Calculations on MoO2Cl2 adsorbed on Si-terminated Mo3Si(110) with r2SCAN+rVV10//rev-vdW-DF2 (remark: the same calculation in rev-vdW-DF2 missed its lab check on binding energies) yield a ΔG_ads (harmonic approximation, 200 °C, 10 Pa) of -1.73 eV, a ΔG_ads (harmonic approximation, 300 °C, 10 Pa) of -1.44 eV and a ΔG_ads (harmonic approximation, 400 °C, 10 Pa) of -1.15 eV.
With r2SCAN with semicore states, we obtain for an O atom (bonded to 2 In, 1 Ga and 1 Zn at 1.89 to 2.30 Å) in non-crystalline In–Ga–Zn oxide with [In]:[Ga]:[Zn] = 1:3:2 (defect-free quenched configuration #4) (remark: such values missed their lab check; a learned potential made the glass; the sign means little, as η is near 1) a ¹⁷O quadrupolar coupling constant C_Q of -2.33 MHz.
Calculations on the oxidation of the Si–Ge linkage in the SiGe model compound SiH2(OH)–GeH3 with AcOOH in H2O (multistep oxidation in 1 M etchant with 3 extra explicit solvent waters) with ωB97M-V/SMD//B3LYP-D4 (remark: this method missed its lab check) yield an electronic energy ΔE of the product complex referenced to the free reactants of -512.3 kJ mol⁻¹.
With PBE0-D3(BJ)//ωB97X-D3(BJ), we obtain for the gas-phase reaction NH3 + Si(OCH3)(OSiH3)3 → CH3OH + Si(NH2)(OSiH3)3 (second reactant: a molecular model of a methoxy group; surface modeled: silica) (remark: not checked against measurements) a ΔH‡ (298 K, singlet path, vs. separated reactants) of 117.5 kJ mol⁻¹.
Calculations on an O atom (bonded to 1 Ga and 2 Zn; to 1 In, 1 Ga and 2 Zn without the defect; 2.63 Å from the defect) at interstitial H (charge +1; as a hydroxyl; nearest metals Ga at 2.5 Å, In at 2.7 Å, Zn at 2.7 Å, In at 2.9 Å and Ga at 2.9 Å) in non-crystalline In–Ga–Zn oxide with [In]:[Ga]:[Zn] = 1:2:1 with LAK on r2SCAN geometries (remark: such values missed their lab check; a learned potential made the glass; the sign means little, as η is near 1) yield a ¹⁷O quadrupolar coupling constant C_Q of -2.29 MHz.
Calculations on the reaction HF(g) → HF(surface, split or whole) on GaAs(110) slab with 6.7 HF per nm² adsorbed on its originally bare surface (surface unit cell of 1.35 nm²) with RPBE//r2SCAN+rVV10 (remark: r2SCAN+rVV10 missed its lab check on metals) yield a ΔE_r averaged over coverage from 0 to this value of -0.47 eV and an average reaction energy from 4.4 per nm² to this coverage of -0.19 eV.
Calculations on a monolayer of GeSe isostructural with SnS (+2% equibiaxial strain, relaxation seeded with a polar structure) with HSE06 on r2SCAN+rVV10 geometries (remark: not checked against measurements) yield an in-plane polarization P_2D of 478 pC/m and a cation effective charge over the full polar displacement of 4.2 e.
Calculations on an O atom (bonded to 1 In, 1 Ga and 1 Zn; to 2 In, 1 Ga and 1 Zn without the defect; 2.68 Å from the defect) at interstitial H (charge -1; as a hydroxyl; nearest metals In at 2.5 Å, Ga at 2.6 Å, Ga at 2.7 Å, In at 2.8 Å and Ga at 2.9 Å) in amorphous InGaZnO4 (a-InGaZnO4) with HSE06 on r2SCAN geometries (remark: such values missed their lab check; a learned potential made the glass; metals trap two of the electrons, and in HSE06 such forms are almost never as stable as charge +1) yield a ¹⁷O quadrupolar coupling constant C_Q of 3.82 MHz.
With LDA on r2SCAN+rVV10 geometries, we obtain for a freestanding (011)-oriented HfO2 thin film 8 cation layers thick, cut from the ferroelectric orthorhombic Pca2_1 phase (polar along c, each face carrying 4 H2O per 37 Å² cell, with 1 H⁺ fewer on the positive face and 1 more on the negative face) (remark: not checked against measurements; some molecules are loosely bound and turn easily; sensitive to the arrangement of H) an E_vac(P+ face) − E_vac(P− face) of 1.43 eV.
With optB88-vdW//rev-vdW-DF2, we obtain for CCHCH2CHCCH2CH2CO on the (111) surface of iridium (remark: the same calculation in rev-vdW-DF2 missed its lab check) a formation energy relative to CH4(g), H2O(g) and H2(g) of 6.36 eV.
With HSE06 on r2SCAN+rVV10 geometries, we obtain for the (11-20)-oriented 180° wall in LiNbO3 (R3c) (Y-wall, c-plane biaxial strain +3%) (remark: not checked against measurements) a theoretical E_g (of a single domain, on the supercell's k-mesh) of 4.93 eV, a theoretical E_g (with the walls, on the supercell's k-mesh) of 4.45 eV, a VBM shift relative to a single domain of 0.05 eV and a conduction band offset relative to a single domain of -0.43 eV.
Calculations on the tetragonal P42/nmc phase of ZrO2 with Ga (6.25% of cation sites) and Sc (6.25% of cation sites), charge-balanced by vacancies on 3.12% of the O sublattice (fully relaxed, single Zr28Ga2Sc2O62 SQS) with DFT-HSE06 (remark: not checked against measurements) yield an average ion-clamped dielectric constant ε_∞ of 4.64.